Computed values

orthorhombic Cu2SrO3 (space group Pmmn, No. 59), substitutional bromine impurity at the oxygen site (6-fold site), 1-in-24 replacement / SOGGA / density of states within about 0.4 eV of the Fermi level 0.312 states/eV per atom
Rb2TiBr4I2 (space group C2/m), (110) surface, 12.4 Å film / SCAN+rVV10 / electron affinity 4.58 eV
rhombohedral AlGa2BAs4 (11-20) surface (space group R3m, No. 160), film thickness 7.7 Å / HSE06 / surface energy 0.55 J/m²
trigonal SiGe (space group P3m1, No. 156), neutral antisite germanium on the silicon sublattice, 36-atom simulation cell, Si-rich chemical potentials / optB88-vdW (remark: doubtful: it includes the strain energy of another functional's geometry) / defect formation energy -0.05 eV
tetragonal Ni9PtCo2 (space group P4/mmm, No. 123) / PBEsol / density of states within about 0.4 eV of the Fermi level 1.397 states/eV per atom / spin polarisation near the Fermi level -64.11 % / largest spin moment on one atom 1.764 μB
cubic NbCrBa2O6 (space group Fm-3m, No. 225) / LDA+U (remark: not the ground state) / net moment 0.30 μB per atom
Al6Ga2Fe, (10-10)-oriented film, ca. 12 Å thick, in the ordered crystal's own setting, outermost Al sites occupied by In / PBEsol+DMFT / largest lasting moment of a d shell in the paramagnet 0.427 μB / largest instantaneous moment of a d shell 1.668 μB / mass enhancement of the quasiparticles 1.432
monoclinic Al6PAs5 (space group C2, No. 5), neutral aluminum vacancy (site 1 of 3), 48-site supercell / HSE06 / mean outward shift of the defect site's first shell of neighbours -0.015 Å / largest shift of a host atom 0.138 Å
Sr2Au (space group Pnnm) / vdW-DF2 / density of states within about 0.4 eV of the Fermi level 0.534 states/eV per atom
HfTiGe (space group P4/nmm), Nb substituting for Hf, 1 in 8 / BLYP / density of states within about 0.4 eV of the Fermi level 0.764 states/eV per atom
monoclinic Ga4PSb3 (space group Cm, No. 8) / PBEsol / volume 26.4 Å³ per atom
LaFe4Al8 (space group I4/mmm), neutral Al vacancy (10-fold site), 26-atom cell / HSE06 / density of states within about 0.4 eV of the Fermi level 0.294 states/eV per atom / spin polarisation near the Fermi level -18.77 % / largest spin moment on one atom 2.803 μB
Zn8Ir, (100)-oriented film, film thickness ~8 Å, {110}-oriented with respect to the parent cubic axes / PBEsol / lattice constant a 3.719 Å / lattice constant b 8.134 Å / mean distance to the nearest neighbour 2.594 Å / height between the outermost atoms 6.828 Å
tetragonal MnMgCs2Cl6 (space group I4/mmm, No. 139), substitutional tellurium impurity at the chlorine site, 1-in-18 replacement / HSE06 / largest spin moment on one atom 4.591 μB
NbNi2Zn3 (space group P4/mmm), (110) surface, 8.1 Å film / r2SCAN / work function 4.50 eV
MgHgZn2S4 (space group R3m), Cl substituting for S (next to 1 Hg and 3 Mg), 1 in 16 / r²SCAN+D4 / calculated widest gap near the Fermi level 1.114 eV / calculated gap between filled and empty levels 0.000 eV